bare Ru(0001), reaction [CHO2]* + HfCp(NMe2)3 → NMe2* + [CHO2]Hf(C5H5)(NMe2)2* (HfCp(NMe2)3 = (cyclopentadienyl)tris(dimethylamido)hafnium) at a full inhibitor layer of HCOOH (bound by HCOOH → CHO2* + ½ H2; 7.6 per nm²), 1.57 nm² cell, gas at 10 Pa / transition-state theory on r²SCAN+rVV10 (remark: not checked against measurements; a surface atom is drawn up, over an unknown barrier; from a constrained structure, not a true saddle; with estimated vibrations) / log10 of the prefactor of the reaction from the adsorbed state in s⁻¹ (250 °C) 8.4 / log10 of the rate constant of the reaction from the adsorbed state in s⁻¹ (250 °C) -32.8
amorphous Al2O3 with 7.2 OH per nm², reaction O-H* + WF6 → O-WF5* + HF at a full inhibitor layer of acetic acid (bound by AcOH + OH* → C2H3O2* + H2O; 5.4 per nm²), 1.11 nm² cell, gas at 10 Pa / transition-state theory on r²SCAN+rVV10 (remark: not checked against measurements; an unconfirmed saddle; one patch of a glass that a learned potential made; the reference layer relaxed to a lower form; the slab has a lower form; with estimated vibrations) / Arrhenius activation energy of the reaction from the adsorbed state (400 °C) 2.47 eV / log10 of the prefactor of the reaction from the adsorbed state in s⁻¹ (400 °C) 13.3 / log10 of the rate constant of the reaction from the adsorbed state in s⁻¹ (400 °C) -5.2 / log10 of the reaction probability per collision (400 °C) -19.6